Calculated properties

adsorbed molybdenum atom on freestanding single-layer MoS$_{2}$ (2H phase) under a biaxial tensile strain of 2% by DFT-HSE06 → stable charge state at midgap Fermi level 1 e, upper limit of the stable charge-state range 1 e, minimum stable charge state 0.00 e
cobalt ad-atom on a single freestanding sheet of 2H-phase WSe$_{2}$ by dielectric-dependent range-separated hybrid r²SCAN (remark: a charge is only barely stable) → stable charge state at midgap Fermi level 1 e, upper limit of the stable charge-state range 1 e, minimum stable charge state -1 e
S-substitutional Au in freestanding ML 2H-WS$_{2}$ by dielectric-dependent range-separated hybrid r²SCAN → stable charge state at midgap Fermi level 0.00 e, upper limit of the stable charge-state range 1 e, minimum stable charge state -1 e
Zr substituting for Hf in free-standing monolayer 1T-HfS$_{2}$ by DFT-HSE06 → stable charge state at midgap Fermi level 0.00 e, single stable charge state 0.00 e